First-principles data

Compound; Case; Functional; Remark; Isotropic ¹⁷⁷Hf hyperfine coupling a [MHz]; Axial ¹⁷⁷Hf hyperfine coupling b (A∥ = a + 2b) [MHz]
monoclinic HfO2; O_i-H_i pair, charge 0, spin 1/2, about C1 symmetry, nucleus: Hf with 8 O at 2.04 to 2.30 Å, 2.18 Å from the atom with the most spin; hybrid DFT (HSE06); "this charge is never the stable one; the isotropic part lacks core polarization"; -24.2; -0.92